DFT results

bare Ru(0001) versus hydroxylated monoclinic ZrO2(-111), with 4.5 bridging OH per nm², initial uptake of bis(ethylcyclopentadienyl)ruthenium after the inhibitor acetic acid (100 Pa; a layer with a one-molecule gap in each cell wherever it stays), precursor at 10 Pa; transition-state theory on optB88-vdW//r2SCAN+rVV10 (no better than guessing on published processes) (remark: r2SCAN+rVV10 missed its lab check on sticking probabilities; first steps on ideal surfaces, not a film's selectivity; this approach missed its lab check on selectivity; uptake on Ru(0001) is rough; uptake on ZrO2 may be too low); log10[uptake rate on Ru(0001) / uptake rate on ZrO₂] at 250 °C 12.9; log10[uptake rate on Ru(0001) / uptake rate on ZrO₂] at 350 °C 10.9